Computed values

Within a search for hops corrected in HSE06 (with a learned potential, which alone relaxed some or all structures), HgZn3O4 (Pmn21) is found to have a lowest barrier to long-range interstitial Cu migration with the HSE06 hybrid functional of 0.871 eV. Within HSE06 (on a learned potential's structures, which DFT didn't relax again where its forces were small, with any size correction from that potential's own relaxations, and in HSE06's lattice), tetragonal Ba2CoO7Si2 (remark: here with no correction for the supercell's size) is found to have a lowest barrier to long-range interstitial Cu migration with the HSE06 hybrid functional of 0.531 eV. Within HSE06 (on a learned potential's structures, which DFT didn't relax again where its forces were small, with any size correction from that potential's own relaxations, and in HSE06's lattice), tetragonal scheelite BiO4V (ion: Cu, by: interstitial, directions: 1) (remark: here with no correction for the supercell's size) is found to have a lowest barrier to long-range interstitial Cu migration with the HSE06 hybrid functional of 0.789 eV. beta-O7Si2Y2 (C2/m, no. 12) was studied in a search for hops corrected in HSE06 (with a learned potential, which alone relaxed some or all structures), where its lowest barrier to long-range interstitial Cu migration with the HSE06 hybrid functional equals 0.43 eV. Within a search for hops corrected in HSE06 (with a learned potential, which alone relaxed some or all structures), Ba4Mo3O10 (I4/mmm, no. 139) is found to have a lowest barrier to long-range interstitial Cu migration with the HSE06 hybrid functional of 0.172 eV. alpha-GeMg2O4 (ion: Cu, by: interstitial, directions: 1) was studied in HSE06 (on a learned potential's structures, which DFT didn't relax again where its forces were small, with any size correction from that potential's own relaxations, and in HSE06's lattice) (remark: here with no correction for the supercell's size), where its lowest barrier to long-range interstitial Cu migration with the HSE06 hybrid functional equals 1.158 eV. wolframite-type O4ScTa was studied in HSE06 (on a learned potential's structures, which DFT didn't relax again where its forces were small, with any size correction from that potential's own relaxations, and in HSE06's lattice), where its lowest barrier to long-range interstitial Cu migration with the HSE06 hybrid functional equals 0.492 eV. Within a search for hops corrected in HSE06 (with a learned potential, which alone relaxed some or all structures), CaNSi (P-3m1, no. 164) (ion: Cu, by: interstitial, directions: 1) is found to have a lowest barrier to long-range interstitial Cu migration with the HSE06 hybrid functional of 2.328 eV.